Computed values

| Compound | Symmetry | Theory | Result |
|---|---|---|---|
| LaRhAl2 | Cmcm | r2SCAN | single-crystal elastic constant C11 170 GPa; single-crystal elastic constant C12 57.8 GPa; single-crystal elastic constant C13 80.3 GPa; single-crystal elastic constant C22 84.4 GPa; single-crystal elastic constant C23 53.8 GPa; single-crystal elastic constant C33 127 GPa |
| Sc3ZnIn | Cmcm | r2SCAN | single-crystal elastic constant C44 66.5 GPa; single-crystal elastic constant C55 19.7 GPa; single-crystal elastic constant C66 65.9 GPa |